First-principles data

1. monoclinic GeH3BCl5PSn in P21/m, P = 1 GPa: r2SCAN+D3(BJ) (remark: doubtful) hole effective mass m_h* harmonically averaged over directions 2.341 m₀
2. tetragonal KCoC4O4 in I-4: r2SCAN hole effective mass m_h* harmonically averaged over directions 4.023 m₀
3. Ba2Ca2AsBiS in I4mm: r2SCAN hole effective mass m_h* harmonically averaged over directions 0.290 m₀
4. monoclinic Sb8Se5STe6 in Cm, uniaxial strain ε = +3% along [100]: rev-vdW-DF2 hole effective mass m_h* harmonically averaged over directions 0.408 m₀, elastic strain energy 2.132 meV atom⁻¹, uniaxial stress (tension positive) 0.759 GPa
5. tetragonal IrSi4O10 in P4/ncc: r2SCAN+rVV10 hole effective mass m_h* harmonically averaged over directions 3.398 m₀, highest spin moment of any atom 1.464 Bohr magnetons
6. monoclinic CdHfSiO5 in C2/c: TASK hole effective mass m_h* harmonically averaged over directions 2.569 m₀
7. cubic krypton in Fm-3m: r2SCAN+D3(BJ) (remark: doubtful) hole effective mass m_h* harmonically averaged over directions 2.060 m₀
8. monoclinic NaLi2Ba3SbBi2 in Cm: vdW-DF hole effective mass m_h* harmonically averaged over directions 0.190 m₀
9. wolframite-type magnesium tungsten oxide, uniaxial strain ε = +0.75% along [100]: mBJ hole effective mass m_h* harmonically averaged over directions 2.938 m₀
10. monoclinic CdSnSi2O7 in C2: v2-sregTM hole effective mass m_h* harmonically averaged over directions 1.822 m₀, median ħω of optical transitions 10.82 eV
11. monoclinic In2Ga3P5 in Cm, +2.4% strain along [010], no Poisson relaxation: PBEsol hole effective mass m_h* harmonically averaged over directions 0.182 m₀, elastic strain energy 5.121 meV atom⁻¹, uniaxial stress (tension positive) 3.156 GPa
12. orthorhombic In2Al3P4Sb in Imm2: r2SCAN hole effective mass m_h* harmonically averaged over directions 0.347 m₀, Hill-averaged shear modulus G_H 40.19 GPa, E_VRH 102.0 GPa, ν_VRH 0.268, calculated Vickers hardness (empirical relation) 6.069 GPa
13. hexagonal copper(I) hydride in P63mc, +2.4% biaxial strain parallel to (0001), zero out-of-plane strain: PBEsol hole effective mass m_h* harmonically averaged over directions 0.459 m₀, elastic strain energy 6.548 meV atom⁻¹, mean in-plane stress (negative in compression) 5.840 GPa
14. AlB4Sb5 in Imm2: BEEF-vdW (remark: doubtful: the gap is so narrow that the bands may be inverted) hole effective mass m_h* harmonically averaged over directions 0.217 m₀
15. trigonal Mg5HgS4Te2 in P3m1: LDA hole effective mass m_h* harmonically averaged over directions 0.401 m₀
16. rhombohedral Zn3In2Se6 in R3: TASK hole effective mass m_h* harmonically averaged over directions 0.513 m₀
17. tetragonal germanium(IV) sulfide in P42/nmc, P = 3 GPa: mTASK hole effective mass m_h* harmonically averaged over directions 1.179 m₀
18. rhombohedral La2SnBr2 in R-3m: optPBE-vdW hole effective mass m_h* harmonically averaged over directions 0.721 m₀, Hill-averaged shear modulus G_H 11.47 GPa, E_VRH 29.18 GPa, C11 55.36 GPa, C12 16.80 GPa
19. monoclinic Pb3STeSe in C2/m, (100) biaxial strain, ε = -2.4%: r2SCAN+rVV10 hole effective mass m_h* harmonically averaged over directions 0.124 m₀, elastic strain energy 7.335 meV atom⁻¹, mean in-plane stress (negative in compression) -1.681 GPa
20. monoclinic BWO in C2/m, uniaxial strain ε = -3% along [010]: PBEsol hole effective mass m_h* harmonically averaged over directions 2.106 m₀, elastic strain energy 12.25 meV atom⁻¹, uniaxial stress (tension positive) -9.130 GPa
21. CsRbPtH4 in I-4m2: r2SCAN (remark: doubtful) hole effective mass m_h* harmonically averaged over directions 7.053 m₀
22. cubic SrCa3Po4 in Pm-3m, +1.5% biaxial strain parallel to (110), zero out-of-plane strain: PBEsol hole effective mass m_h* harmonically averaged over directions 0.226 m₀, median ħω of optical transitions 4.089 eV, elastic strain energy 3.636 meV atom⁻¹, mean in-plane stress (negative in compression) 1.161 GPa
23. SnSiO3 in R3m: BLYP+D3(BJ) (remark: doubtful) hole effective mass m_h* harmonically averaged over directions 0.435 m₀, Hill-averaged shear modulus G_H 124.4 GPa, E_VRH 309.6 GPa, highest Γ-point phonon frequency of the simulation cell 769.8 cm⁻¹, ν_VRH 0.244, polycrystalline P-wave velocity 7.642 km/s
24. tetragonal platinum monosulfide in P42/mmc, +1.5% biaxial strain parallel to (001), zero out-of-plane strain: r2SCAN (remark: doubtful) hole effective mass m_h* harmonically averaged over directions 0.495 m₀
25. SrPb5Te6 in C2/m, on the lattice of SrCa5Te6: PBEsol hole effective mass m_h* harmonically averaged over directions 0.162 m₀
26. orthorhombic C5H7I2N5 in Pnma: LDA (remark: doubtful) hole effective mass m_h* harmonically averaged over directions 4.892 m₀
27. C10H24Cu2N4O8 in P-1, at 2 GPa: SCAN+rVV10 (remark: not the ground state; doubtful) hole effective mass m_h* harmonically averaged over directions 2.695 m₀
28. WZ gallium(III) arsenide, (11-20) biaxial strain, ε = +1.5%: r2SCAN hole effective mass m_h* harmonically averaged over directions 0.111 m₀, elastic strain energy 4.831 meV atom⁻¹, mean in-plane stress (negative in compression) 2.342 GPa [expt.: unstrained GaAs (F-43m): hole mass 0.45 m_e (300 K)]
29. triclinic C4H5NO4S in P-1: LDA hole effective mass m_h* harmonically averaged over directions 4.256 m₀
30. monoclinic OsS2Cl12 in C2/m: r2SCAN+rVV10 (remark: doubtful) hole effective mass m_h* harmonically averaged over directions 3.951 m₀
31. triclinic C4H8N3O4P in P1, P = 1.5 GPa: rVV10 (remark: doubtful) hole effective mass m_h* harmonically averaged over directions 4.272 m₀
32. monoclinic ZrMoWO8 in Cm, uniaxial strain ε = -1.5% along [010]: PBEsol (remark: doubtful) hole effective mass m_h* harmonically averaged over directions 1.995 m₀